PET-MAD-S 1.6 (machine-learned potential) gives rocksalt tantalum carbide (#225) (uniaxial strain ∥ [111]: +3%) a lowest optical-branch frequency at the BZ center (negative for an imaginary mode) of 501.2 cm-1. HSE06 predicts that SnGa4Sb2Te (#121) has a calculated band gap Eg of 0.66 eV. PBEsol gives Lu2PdAg (P4/mmm) (remark: doubtful) a mean magnitude of the group velocity on the Fermi surface of 5.591 10⁵ m/s. r2SCAN predicts that aluminum niobate (#216) has a static k value of 3.8. Measurements on AlNbO4 (C2/m) find a static permittivity of 12 (ceramic, at microwave frequency). AM05 gives HgCd2ZnS3Se (#6) a mean atomic volume of 24.5 Å^3/atom. PET-OMat-S (machine-learned potential) predicts that NiRhIr2 (#119) has a lowest optical-branch frequency at the BZ center (negative for an imaginary mode) of 137.9 cm-1. r2SCAN predicts that Ti2TaZn (P4/mmm) has a D(E) averaged from about 0.2 eV below to about 0.2 eV above EF of 1.261 states/eV per atom, a mean magnitude of the group velocity on the Fermi surface of 2.877 10⁵ m/s, a polarization-averaged intraband plasma energy of 4.584 eV, an ωp (basal plane) of 5.281 eV, a Drude ħω_p (c-axis component) of 2.698 eV and a product of resistivity and electron mean free path, averaged over directions of 8.211 10⁻¹⁶ Ω m². HSE03 gives InAuBaGe2 (#119) a D(E) averaged from about 0.2 eV below to about 0.2 eV above EF of 0.221 states/eV per atom.